Relaxed structures from a DFT study of CH2OH adsorbed on Ru(0001) precovered with 3.1 Me-amd per nm²

They can include metastable forms and reference structures, such as a clean host or a free molecule. Learned potentials proposed many of the starting structures, and made any amorphous part.

A slab (C21H48N10ORu100), relaxed in rev-vdW-DF2 with the first 50 atoms held:
180
Lattice="13.5531 0 0 -6.7765 11.7373 0 0 0 25" pbc="T T F"
Ru 0 1.565 6
Ru 2.711 1.565 6
Ru 5.421 1.565 6
Ru 8.132 1.565 6
Ru 10.842 1.565 6
Ru -1.355 3.912 6
Ru 1.355 3.912 6
Ru 4.066 3.912 6
Ru 6.777 3.912 6
Ru 9.487 3.912 6
Ru -2.711 6.26 6
Ru 0 6.26 6
Ru 2.711 6.26 6
Ru 5.421 6.26 6
Ru 8.132 6.26 6
Ru -4.066 8.607 6
Ru -1.355 8.607 6
Ru 1.355 8.607 6
Ru 4.066 8.607 6
Ru 6.776 8.607 6
Ru -5.421 10.955 6
Ru -2.711 10.955 6
Ru 0 10.955 6
Ru 2.711 10.955 6
Ru 5.421 10.955 6
Ru 1.355 0.782 8.138
Ru 4.066 0.782 8.138
Ru 6.777 0.782 8.138
Ru 9.487 0.782 8.138
Ru 12.198 0.782 8.138
Ru 0 3.13 8.138
Ru 2.711 3.13 8.138
Ru 5.421 3.13 8.138
Ru 8.132 3.13 8.138
Ru 10.843 3.13 8.138
Ru -1.355 5.477 8.138
Ru 1.355 5.477 8.138
Ru 4.066 5.477 8.138
Ru 6.777 5.477 8.138
Ru 9.487 5.477 8.138
Ru -2.711 7.825 8.138
Ru 0 7.825 8.138
Ru 2.711 7.825 8.138
Ru 5.421 7.825 8.138
Ru 8.132 7.825 8.138
Ru -4.066 10.172 8.138
Ru -1.355 10.172 8.138
Ru 1.355 10.172 8.138
Ru 4.066 10.172 8.138
Ru 6.777 10.172 8.138
Ru 0.004 10.949 10.244
Ru -0.004 1.558 10.309
Ru 2.706 1.561 10.295
Ru 5.417 1.574 10.272
Ru 8.124 1.563 10.263
Ru 10.847 1.571 10.298
Ru -1.362 3.904 10.293
Ru 1.356 3.908 10.264
Ru 4.073 3.92 10.282
Ru 6.772 3.918 10.268
Ru 9.496 3.913 10.273
Ru -2.705 6.267 10.272
Ru -0.004 6.263 10.269
Ru 2.719 6.259 10.261
Ru 5.423 6.269 10.274
Ru 8.134 6.266 10.258
Ru -4.059 8.61 10.278
Ru -1.355 8.591 10.281
Ru 1.347 8.6 10.26
Ru 4.074 8.597 10.278
Ru 6.774 8.615 10.285
Ru 2.7 10.94 10.26
Ru -5.422 10.966 10.286
Ru -2.729 10.963 10.257
Ru 5.428 10.96 10.282
Ru 9.454 0.74 12.321
Ru 6.724 0.771 12.335
Ru 2.735 3.147 12.303
Ru 8.135 3.143 12.295
Ru -1.363 5.468 12.315
Ru 1.354 5.491 12.284
Ru 6.829 5.471 12.305
Ru 9.462 5.476 12.307
Ru 2.679 7.81 12.301
Ru 8.149 7.832 12.316
Ru -4.087 10.173 12.319
Ru -1.363 10.158 12.273
Ru 4.08 10.15 12.321
Ru 6.808 10.169 12.324
Ru 1.375 0.817 12.431
Ru 4.118 0.793 12.365
Ru 12.167 0.784 12.41
Ru 5.46 3.134 12.397
Ru 10.82 3.121 12.404
Ru 0.038 3.162 12.379
Ru 4.06 5.514 12.384
Ru -2.707 7.816 12.419
Ru 0 7.817 12.414
Ru 5.441 7.805 12.421
Ru 1.385 10.202 12.354
N 5.434 0.634 14.212
H -1.803 10.278 14.24
C 2.168 10.955 14.179
H 9.283 0.301 14.3
N 11.932 0.874 14.497
N 1.5 1.267 14.501
N 10.67 2.834 14.48
N 5.749 2.92 14.482
N 0.239 3.222 14.455
H 2.409 4.359 14.457
H -1.148 4.788 14.54
N 3.914 5.796 14.464
N 5.45 7.533 14.519
N -2.507 7.743 14.513
N -0.181 7.83 14.52
H 3.147 9.246 14.462
O 3.384 10.2 14.542
H 9.424 4.514 14.607
H 9.015 7.285 14.638
H 6.467 10.999 14.639
H 6.322 4.925 14.658
H 1.88 7.56 14.678
H 7.047 8.868 14.706
H -4.246 11.202 14.714
C -1.378 11.078 14.901
C 5.742 1.712 15.01
H 1.433 10.858 15.001
C 11.224 1.802 15.14
C 0.974 2.334 15.127
C -0.35 4.346 15.167
C 3.06 4.87 15.187
C 4.626 6.691 15.156
C -1.349 7.829 15.177
C 2.267 0.343 15.325
C 9.926 3.799 15.279
C 6.266 4.024 15.287
C -3.734 7.654 15.296
C 1.032 7.845 15.325
H -0.394 10.744 15.26
C 5.797 11.574 15.296
H 0.379 5.148 15.37
C 6.387 8.274 15.356
H 3.207 0.801 15.681
H 7.282 3.816 15.653
H 3.638 4.086 15.71
H -4.056 8.64 15.686
H 5.062 10.879 15.725
H 1.246 8.841 15.76
H -2.083 11.074 15.752
H 9.145 3.318 15.895
H 2.403 5.367 15.919
H 7.027 7.593 15.948
H 10.577 4.381 15.961
H 13.193 0.252 16.107
H -0.824 4.048 16.119
H -3.651 6.945 16.141
H 5.882 8.964 16.055
H 5.62 4.247 16.154
H 1 7.119 16.159
H -5.076 11.721 16.205
C 6.135 1.462 16.445
H 7.064 0.866 16.483
C 10.974 1.691 16.631
C 1.244 2.522 16.607
C 4.538 6.773 16.666
C -1.358 7.947 16.689
H 9.893 1.572 16.818
H 2.298 2.315 16.838
H 1.023 3.541 16.937
H 5.365 0.884 16.977
H 6.303 2.39 16.998
H 4.246 7.789 16.978
H -2.275 8.431 17.044
H -0.507 8.538 17.048
H 11.482 0.835 17.081
H 3.82 6.065 17.088
H 5.518 6.572 17.126
H 0.64 1.83 17.218
H 11.287 2.601 17.165
H -1.299 6.955 17.172

A slab (C21H48N10ORu100), relaxed in rev-vdW-DF2 with the first 50 atoms held:
180
Lattice="13.5531 0 0 -6.7765 11.7373 0 0 0 25" pbc="T T F"
Ru 0 1.565 6
Ru 2.711 1.565 6
Ru 5.421 1.565 6
Ru 8.132 1.565 6
Ru 10.842 1.565 6
Ru -1.355 3.912 6
Ru 1.355 3.912 6
Ru 4.066 3.912 6
Ru 6.777 3.912 6
Ru 9.487 3.912 6
Ru -2.711 6.26 6
Ru 0 6.26 6
Ru 2.711 6.26 6
Ru 5.421 6.26 6
Ru 8.132 6.26 6
Ru -4.066 8.607 6
Ru -1.355 8.607 6
Ru 1.355 8.607 6
Ru 4.066 8.607 6
Ru 6.776 8.607 6
Ru -5.421 10.955 6
Ru -2.711 10.955 6
Ru 0 10.955 6
Ru 2.711 10.955 6
Ru 5.421 10.955 6
Ru 1.355 0.782 8.138
Ru 4.066 0.782 8.138
Ru 6.777 0.782 8.138
Ru 9.487 0.782 8.138
Ru 12.198 0.782 8.138
Ru 0 3.13 8.138
Ru 2.711 3.13 8.138
Ru 5.421 3.13 8.138
Ru 8.132 3.13 8.138
Ru 10.843 3.13 8.138
Ru -1.355 5.477 8.138
Ru 1.355 5.477 8.138
Ru 4.066 5.477 8.138
Ru 6.777 5.477 8.138
Ru 9.487 5.477 8.138
Ru -2.711 7.825 8.138
Ru 0 7.825 8.138
Ru 2.711 7.825 8.138
Ru 5.421 7.825 8.138
Ru 8.132 7.825 8.138
Ru -4.066 10.172 8.138
Ru -1.355 10.172 8.138
Ru 1.355 10.172 8.138
Ru 4.066 10.172 8.138
Ru 6.777 10.172 8.138
Ru 2.711 1.544 10.258
Ru 0.001 1.568 10.274
Ru 5.418 1.564 10.263
Ru 8.129 1.563 10.269
Ru 10.841 1.561 10.266
Ru -1.346 3.919 10.294
Ru 1.34 3.918 10.259
Ru 4.083 3.917 10.258
Ru 6.788 3.912 10.276
Ru 9.48 3.912 10.273
Ru -2.686 6.256 10.288
Ru -0.006 6.259 10.297
Ru 2.725 6.258 10.258
Ru 5.434 6.255 10.272
Ru 8.116 6.26 10.275
Ru -4.065 8.607 10.279
Ru -1.36 8.601 10.28
Ru 1.355 8.609 10.282
Ru 4.077 8.61 10.281
Ru 6.787 8.606 10.284
Ru -0.004 10.947 10.255
Ru 5.421 10.949 10.261
Ru -5.426 10.968 10.282
Ru -2.706 10.957 10.253
Ru 2.714 10.971 10.282
Ru 4.065 0.793 12.298
Ru 2.762 3.109 12.273
Ru 5.401 3.109 12.299
Ru 10.869 3.143 12.29
Ru 9.482 5.441 12.294
Ru 1.396 5.478 12.321
Ru 2.727 7.861 12.336
Ru -1.367 10.178 12.298
Ru 1.376 10.185 12.312
Ru 4.058 10.174 12.312
Ru 6.772 10.176 12.311
Ru 1.332 0.827 12.366
Ru 6.75 0.764 12.381
Ru 9.463 0.804 12.353
Ru 12.196 0.754 12.396
Ru 0.023 3.077 12.367
Ru 8.146 3.064 12.363
Ru -1.308 5.5 12.444
Ru 4.009 5.477 12.365
Ru 6.73 5.454 12.402
Ru 5.482 7.827 12.397
Ru 8.191 7.834 12.359
Ru -2.759 7.85 12.358
Ru -0.006 7.856 12.378
Ru -4.057 10.187 12.393
H 9.874 5.618 14.245
C 2.897 5.814 14.171
N -4.051 7.716 14.215
N 0.718 2.024 14.281
N 8.696 2.17 14.309
H 2.653 2.921 14.348
H 10.314 3.498 14.319
H 1.793 5.546 14.302
N 6.827 0.824 14.47
N 12.316 0.786 14.491
H 6.246 3.343 14.503
N 6.252 5.434 14.477
N -0.961 5.709 14.543
O 2.933 7.242 14.522
H 3.904 7.473 14.547
N 5.76 7.697 14.514
N -0.051 7.851 14.462
H 0.831 9.761 14.502
N -4.091 10.008 14.486
H 5.943 9.772 14.569
H 2.844 0.318 14.729
H 4.003 11.124 14.726
H -1.553 11.244 14.677
H -1.256 3.669 14.773
C 9.51 6.436 14.916
C 1.792 2.692 15.021
C 9.632 3.009 15.041
H 3.377 5.225 14.98
C -4.115 8.815 15.034
C -0.252 1.448 15.068
C 7.795 1.484 15.072
C 6.158 4.181 15.213
C 5.997 6.543 15.167
C -0.497 6.809 15.16
C 0.498 8.975 15.208
C 11.365 0.084 15.346
C 5.759 0.261 15.276
H 8.515 6.153 15.293
C 5.844 8.934 15.282
C -4.185 11.18 15.34
C -1.181 4.558 15.406
H 5.028 1.047 15.547
H 1.47 3.647 15.468
H 9.119 3.832 15.573
H 5.191 4.076 15.743
H -3.302 6.415 15.733
H -5.217 11.312 15.712
H 10.645 0.765 15.825
H 2.228 2.056 15.811
H 10.268 2.473 15.763
H 1.378 8.681 15.805
H 4.931 9.118 15.877
H -0.255 9.444 15.865
H 6.968 4.073 15.959
H -2.109 4.635 16.007
H 6.72 8.964 15.953
H -0.349 4.407 16.115
H 5.092 11.258 16.147
H -3.495 11.139 16.201
H -0.659 11.518 16.201
C -4.196 8.629 16.532
C 7.88 1.466 16.584
C -0.225 1.565 16.577
C 5.888 6.472 16.677
C -0.441 6.853 16.676
H 8.718 7.777 16.796
H 8.064 0.44 16.943
H 0.449 2.348 16.931
H 0.088 0.615 17.045
H 6.929 1.796 17.029
H 12.32 1.787 16.957
H 8.672 2.108 16.977
H 4.994 5.893 16.96
H 0.542 6.507 17.04
H -0.576 7.875 17.048
H -3.195 8.427 16.953
H -4.594 9.519 17.03
H 6.753 5.955 17.122
H -1.208 6.22 17.136
H 5.799 7.46 17.138

A slab (C21H48N10ORu100), relaxed in rev-vdW-DF2 with the first 50 atoms held:
180
Lattice="13.5531 0 0 -6.7765 11.7373 0 0 0 25" pbc="T T F"
Ru 0 1.565 6
Ru 2.711 1.565 6
Ru 5.421 1.565 6
Ru 8.132 1.565 6
Ru 10.842 1.565 6
Ru -1.355 3.912 6
Ru 1.355 3.912 6
Ru 4.066 3.912 6
Ru 6.777 3.912 6
Ru 9.487 3.912 6
Ru -2.711 6.26 6
Ru 0 6.26 6
Ru 2.711 6.26 6
Ru 5.421 6.26 6
Ru 8.132 6.26 6
Ru -4.066 8.607 6
Ru -1.355 8.607 6
Ru 1.355 8.607 6
Ru 4.066 8.607 6
Ru 6.776 8.607 6
Ru -5.421 10.955 6
Ru -2.711 10.955 6
Ru 0 10.955 6
Ru 2.711 10.955 6
Ru 5.421 10.955 6
Ru 1.355 0.782 8.138
Ru 4.066 0.782 8.138
Ru 6.777 0.782 8.138
Ru 9.487 0.782 8.138
Ru 12.198 0.782 8.138
Ru 0 3.13 8.138
Ru 2.711 3.13 8.138
Ru 5.421 3.13 8.138
Ru 8.132 3.13 8.138
Ru 10.843 3.13 8.138
Ru -1.355 5.477 8.138
Ru 1.355 5.477 8.138
Ru 4.066 5.477 8.138
Ru 6.777 5.477 8.138
Ru 9.487 5.477 8.138
Ru -2.711 7.825 8.138
Ru 0 7.825 8.138
Ru 2.711 7.825 8.138
Ru 5.421 7.825 8.138
Ru 8.132 7.825 8.138
Ru -4.066 10.172 8.138
Ru -1.355 10.172 8.138
Ru 1.355 10.172 8.138
Ru 4.066 10.172 8.138
Ru 6.777 10.172 8.138
Ru 0.008 1.561 10.293
Ru 2.711 1.56 10.265
Ru 5.394 1.569 10.268
Ru 8.135 1.575 10.257
Ru 10.852 1.571 10.29
Ru -1.364 3.911 10.286
Ru 1.348 3.917 10.267
Ru 4.075 3.912 10.266
Ru 6.771 3.912 10.277
Ru 9.481 3.908 10.3
Ru -2.707 6.255 10.285
Ru -0.005 6.273 10.284
Ru 2.711 6.257 10.267
Ru 5.42 6.264 10.259
Ru 8.136 6.257 10.263
Ru -4.058 8.597 10.277
Ru -1.365 8.588 10.288
Ru 1.351 8.604 10.271
Ru 4.065 8.603 10.279
Ru 6.777 8.606 10.267
Ru -0.005 10.932 10.257
Ru 2.701 10.946 10.255
Ru -5.432 10.963 10.265
Ru -2.701 10.958 10.265
Ru 5.429 10.961 10.276
Ru 6.737 0.745 12.265
Ru 9.465 0.763 12.311
Ru 0.027 3.135 12.312
Ru 1.373 5.473 12.296
Ru 4.073 5.489 12.296
Ru 9.471 5.465 12.32
Ru 5.446 7.833 12.309
Ru 8.107 7.838 12.306
Ru -4.065 10.133 12.286
Ru 6.788 10.138 12.318
Ru -1.377 10.177 12.308
Ru 4.105 10.159 12.325
Ru 1.414 0.789 12.368
Ru 4.019 0.773 12.371
Ru 12.224 0.789 12.388
Ru 5.459 3.131 12.362
Ru 8.068 3.127 12.355
Ru 10.842 3.094 12.41
Ru 2.71 3.153 12.373
Ru -1.34 5.473 12.393
Ru 6.772 5.485 12.416
Ru -2.737 7.763 12.427
Ru 2.711 7.786 12.398
Ru 0.045 7.888 12.401
Ru 1.394 10.23 12.367
C 2.252 11.11 14.141
N 2.77 0.738 14.246
H 9.33 0.474 14.262
H 6.499 0.835 14.262
N 6.636 2.982 14.251
H -4.259 10.376 14.332
H -1.517 9.48 14.4
N 12.179 0.924 14.469
N 10.789 2.788 14.491
N 2.784 3.036 14.459
N 6.71 5.285 14.516
N -1.294 5.575 14.476
N -2.881 7.269 14.506
N 2.523 7.762 14.532
N 0.312 8.451 14.472
H 3.18 9.426 14.521
O 3.477 10.379 14.493
H 0.039 3.957 14.579
H 6.869 11.181 14.564
H 9.63 4.523 14.689
H 2.565 5.087 14.66
H 4.332 6.756 14.684
H -4.661 8.34 14.731
H 6.756 7.351 14.832
C 6.59 1.703 14.961
C 2.864 1.86 15.033
H 1.521 11.002 14.967
C -3.963 11.221 14.99
C 11.405 1.787 15.134
C 6.659 4.089 15.065
C -0.681 9.309 15.11
C -0.37 4.75 15.232
C -2.028 6.453 15.152
C 1.407 8.164 15.174
C 6.164 11.688 15.243
C 9.922 3.644 15.286
C 2.942 4.239 15.252
C 3.662 7.33 15.34
C -3.811 8.008 15.348
C 6.784 6.424 15.422
H -0.261 10.291 15.395
H -2.953 11 15.375
H 4.01 4.434 15.459
H 7.496 1.519 15.569
H 5.692 1.611 15.599
H 8.993 3.121 15.572
H 0.487 5.344 15.601
H 4.247 8.184 15.736
H 5.516 10.909 15.684
H -3.351 8.905 15.802
H -4.688 11.188 15.823
H -0.018 0.432 16.044
H 7.719 6.403 16.002
H -1.142 8.861 16.005
H -0.848 4.252 16.096
H 5.95 6.44 16.144
H 10.41 3.996 16.212
H 2.385 4.208 16.205
H 3.376 6.693 16.196
H -4.209 7.392 16.17
C 3.059 1.724 16.527
C 11.192 1.615 16.625
C 6.648 3.969 16.574
C -1.889 6.517 16.663
C 1.473 8.361 16.674
H 3.695 0.865 16.774
H 10.144 1.807 16.891
H 6.655 2.937 16.93
H 2.316 9.018 16.945
H 11.44 0.601 16.951
H 2.091 1.567 17.036
H 3.52 2.62 16.954
H 5.757 4.466 16.994
H 7.521 4.484 17.006
H -0.833 6.431 16.951
H -2.277 7.451 17.08
H 0.556 8.792 17.083
H 11.81 2.32 17.21
H -2.426 5.689 17.157
H 1.648 7.398 17.182

A slab (C21H48N10ORu100), relaxed in rev-vdW-DF2 with the first 50 atoms held:
180
Lattice="13.5531 0 0 -6.7765 11.7373 0 0 0 25" pbc="T T F"
Ru 0 1.565 6
Ru 2.711 1.565 6
Ru 5.421 1.565 6
Ru 8.132 1.565 6
Ru 10.842 1.565 6
Ru -1.355 3.912 6
Ru 1.355 3.912 6
Ru 4.066 3.912 6
Ru 6.777 3.912 6
Ru 9.487 3.912 6
Ru -2.711 6.26 6
Ru 0 6.26 6
Ru 2.711 6.26 6
Ru 5.421 6.26 6
Ru 8.132 6.26 6
Ru -4.066 8.607 6
Ru -1.355 8.607 6
Ru 1.355 8.607 6
Ru 4.066 8.607 6
Ru 6.776 8.607 6
Ru -5.421 10.955 6
Ru -2.711 10.955 6
Ru 0 10.955 6
Ru 2.711 10.955 6
Ru 5.421 10.955 6
Ru 1.355 0.782 8.138
Ru 4.066 0.782 8.138
Ru 6.777 0.782 8.138
Ru 9.487 0.782 8.138
Ru 12.198 0.782 8.138
Ru 0 3.13 8.138
Ru 2.711 3.13 8.138
Ru 5.421 3.13 8.138
Ru 8.132 3.13 8.138
Ru 10.843 3.13 8.138
Ru -1.355 5.477 8.138
Ru 1.355 5.477 8.138
Ru 4.066 5.477 8.138
Ru 6.777 5.477 8.138
Ru 9.487 5.477 8.138
Ru -2.711 7.825 8.138
Ru 0 7.825 8.138
Ru 2.711 7.825 8.138
Ru 5.421 7.825 8.138
Ru 8.132 7.825 8.138
Ru -4.066 10.172 8.138
Ru -1.355 10.172 8.138
Ru 1.355 10.172 8.138
Ru 4.066 10.172 8.138
Ru 6.777 10.172 8.138
Ru 0.009 1.562 10.293
Ru 2.711 1.56 10.265
Ru 5.395 1.569 10.268
Ru 8.135 1.575 10.256
Ru 10.852 1.572 10.289
Ru -1.364 3.911 10.286
Ru 1.349 3.918 10.267
Ru 4.075 3.913 10.267
Ru 6.771 3.912 10.276
Ru 9.481 3.909 10.301
Ru -2.707 6.255 10.285
Ru -0.005 6.273 10.284
Ru 2.711 6.258 10.268
Ru 5.42 6.264 10.259
Ru 8.136 6.257 10.263
Ru -4.058 8.597 10.277
Ru -1.364 8.589 10.288
Ru 1.351 8.604 10.271
Ru 4.065 8.603 10.279
Ru 6.777 8.606 10.267
Ru -0.006 10.931 10.257
Ru 2.702 10.946 10.255
Ru -5.432 10.963 10.265
Ru -2.701 10.957 10.264
Ru 5.429 10.96 10.276
Ru 6.737 0.744 12.265
Ru 9.466 0.763 12.31
Ru 0.027 3.136 12.313
Ru 1.373 5.473 12.296
Ru 4.073 5.489 12.296
Ru 9.471 5.465 12.321
Ru 5.447 7.833 12.309
Ru 8.107 7.838 12.305
Ru -4.064 10.133 12.286
Ru 6.789 10.138 12.317
Ru -1.377 10.178 12.308
Ru 4.106 10.159 12.326
Ru 1.415 0.789 12.368
Ru 4.02 0.772 12.371
Ru 12.226 0.789 12.386
Ru 5.459 3.131 12.362
Ru 8.068 3.127 12.354
Ru 10.842 3.093 12.411
Ru 2.71 3.153 12.373
Ru -1.34 5.474 12.394
Ru 6.773 5.485 12.416
Ru -2.736 7.765 12.426
Ru 2.713 7.787 12.399
Ru 0.046 7.887 12.402
Ru 1.394 10.23 12.367
C 2.255 11.118 14.136
N 2.775 0.738 14.246
H 9.332 0.484 14.255
H 6.495 0.834 14.262
N 6.632 2.981 14.251
H -4.258 10.377 14.331
H -1.537 9.415 14.448
N 12.185 0.922 14.468
N 10.789 2.781 14.491
N 2.782 3.036 14.459
N 6.71 5.284 14.516
N -1.299 5.575 14.479
N -2.892 7.264 14.504
N 2.536 7.772 14.539
N 0.32 8.444 14.469
H 3.182 9.436 14.534
O 3.478 10.389 14.494
H 0.053 3.973 14.57
H 6.88 11.185 14.561
H 9.629 4.514 14.695
H 2.552 5.086 14.665
H 4.337 6.749 14.658
H -4.662 8.352 14.731
H 6.765 7.349 14.832
C 6.585 1.702 14.961
C 2.867 1.861 15.033
H 1.521 11.017 14.96
C -3.957 11.221 14.989
C 11.406 1.78 15.133
C 6.657 4.087 15.065
C -0.669 9.29 15.125
C -0.378 4.745 15.234
C -2.045 6.443 15.153
C 1.418 8.174 15.176
C 6.171 11.686 15.24
C 9.918 3.632 15.287
C 2.934 4.238 15.254
C 3.682 7.324 15.329
C -3.814 8.011 15.347
C 6.789 6.422 15.421
H -0.265 10.294 15.358
H -2.945 10.998 15.37
H 4.001 4.437 15.461
H 7.49 1.518 15.569
H 5.687 1.609 15.598
H 8.988 3.106 15.565
H 0.466 5.34 15.631
H 4.282 8.169 15.721
H 5.525 10.902 15.675
H -3.343 8.903 15.8
H -4.68 11.189 15.825
H -0.016 0.429 16.044
H 7.725 6.397 16.001
H -0.864 4.219 16.076
H 5.956 6.442 16.144
H -1.058 8.864 16.064
H 10.402 3.976 16.217
H 2.378 4.201 16.208
H 3.401 6.677 16.178
H -4.217 7.401 16.17
C 3.066 1.728 16.526
C 11.189 1.601 16.622
C 6.646 3.968 16.574
C -1.951 6.491 16.668
C 1.438 8.46 16.663
H 3.682 0.856 16.777
H 1.395 9.549 16.835
H 11.437 0.585 16.944
H 10.139 1.789 16.886
H 3.552 2.616 16.944
H 6.644 2.936 16.93
H 2.097 1.601 17.042
H 5.761 4.474 16.995
H 7.525 4.474 17.005
H -0.933 6.262 17.004
H -2.622 5.752 17.139
H -2.226 7.473 17.068
H 2.344 8.089 17.149
H 11.803 2.304 17.213
H 0.567 8.022 17.171
